Simulation summary

Task: estimate the DFT (r2SCAN) result for Hf4ZrC5 (I4/m).
Answer: cell volume per atom 13 A^3/atom

Q: What does DFT (r2SCAN) give for Mn3N4V (Pm-3m)?
A: The cell volume per atom is 9 A^3/atom.

Q: What does DFT (r2SCAN) give for Hf3N5Sc (P21/m)?
A: The cell volume per atom is 13 A^3/atom.

Task: estimate the HSEsol result for Ag7Bi8Cl48Cs16Ga (Fm-3m).
Answer: cell volume per atom 31 A^3/atom

Task: estimate the DFT (r2SCAN) result for Lu2Sn2O7 (Fd-3m).
Answer: cell volume per atom 12 A^3/atom

Q: What does DFT (r2SCAN) give for CaO4Sr (P4/mmm)?
A: The cell volume per atom is 13 A^3/atom.

Q: What does DFT-LDA give for B2Co2Pt5 (P-3m1)?
A: The cell volume per atom is 12 A^3/atom.

Q: What does DFT (r2SCAN) give for As30BaCsLa32 (P422)?
A: The cell volume per atom is 27 A^3/atom.

Task: estimate the DFT (r2SCAN) result for Nb3Ir3Pt2 (P42/n).
Answer: cell volume per atom 16 A^3/atom

Q: What does DFT (r2SCAN) give for Fe5Ni4 (C2/m)?
A: The cell volume per atom is 11 A^3/atom.

Task: estimate the DFT (r2SCAN) result for AsTe2Zr2 (R-3m).
Answer: cell volume per atom 27 A^3/atom

Task: estimate the r2SCAN+U result for CrGa3O6 (I-4m2).
Answer: cell volume per atom 11 A^3/atom